Computed values

According to DD-r2SCAN, technetium replacing indium (TcIn) in bixbyite In₂O₃ (Ia3̄) (on the In site with 6 O neighbours at a mean 2.19 Å, net spin 1 μB at charge +3 and 2 μB at charge +2) (remark: the host also self-traps holes; from an extrapolated curve; such barriers missed their lab check, and real ones can be far lower) has a classical h⁺ capture barrier (CCD curve crossing, q_initial = +2) of 0.00 eV.
At the HSE06 level, Al on Si's site next to Au on Si's site in diamond cubic Si (Fd-3m) (charge 0, spin 1, about C3v symmetry, nucleus: Si with 3 Si at 2.34 to 2.37 Å and 1 Al at 2.43 Å, 4.05 Å from the atom with the most spin, mean of 3 alike) (remark: the ground state is unsure; the isotropic part lacks core polarization) shows an isotropic hyperfine interaction with the ²⁹Si nucleus of -8.19 MHz and an A_dip(²⁹Si) (A∥ = A_iso + 2A_dip) of -2.43 MHz.
According to r2SCAN, the boron–scandium complex (BMg–ScMg) in MgO (Fm3̄m) (charge +1, Cs symmetry, local vibrational mode: the 3rd highest of 3) has a KE(defect B)/KE(mode) of 0.56, a fractional contribution to the kinetic energy of the mode from one oxygen atom located 1.55 Å from the defect boron of 0.10, a fractional contribution to the mode's kinetic energy from the larger contributor of 2 oxygen atoms 1.54 Å from the defect's boron of 0.05, a proportion of the vibrational mode's kinetic energy carried by an O neighbour 1.54 Å away from the B of the defect (lesser share of 2 such neighbours) of 0.04, a kinetic energy distribution (KED) fraction for one magnesium atom 2.54 Å from the defect's boron of 0.02 and a kinetic energy distribution (KED) fraction for one magnesium atom 2.53 Å from the defect's boron of 0.02.
According to optB88-vdW//rev-vdW-DF2, the elementary step CH₃NH₂* + * → CH₂NH₂* + H* on NiAl(100) with Al termination (remark: not checked against measurements) has a surface reaction energy ΔE, each adsorbate in its own cell of -0.64 eV.